Fe6Si2B in P-62m, (30-31) surface; r2SCAN; surface energy 2.40 J/m²
hexagonal NbCrSi in P-62m; r2SCAN; formation energy -0.46 eV per atom